DFT results

| crystal | case | functional | remark | result |
|---|---|---|---|---|
| baddeleyite (zirconia) | nearest-neighbor N_O–La_Zr pair, charge +3, spin 1/2, on the O site with 3 Zr at a mean 2.09 Å, about C1 symmetry, nucleus: Zr with 7 O at 2.02 to 2.30 Å and 1 N at 2.58 Å, 2.58 Å from the atom with the most spin | PBEsol on HSE06 geometries | the isotropic part lacks core polarization | b(⁹¹Zr) (axial hf coupling, A∥ = a + 2b) -1.54 MHz |
| sublimation 1/2 Ti2(dmap)2(OiPr)6(s) → TiC14H33NO4(g) | molecular crystal, space group P-1, 2 formula units per primitive cell, hypothetical packing copied from the Zr analogue, an ordered model of a disordered crystal | r2SCAN+rVV10//rev-vdW-DF2 | the same calculation in rev-vdW-DF2 missed its lab check on differences between like compounds; the molecule's bonding changes as it leaves the crystal | energy of sublimation in the static-lattice approximation 106.9 kJ/mol; estimated sublimation enthalpy ΔH_sub at 298 K (static ΔE_sub − 2RT) 101.9 kJ/mol |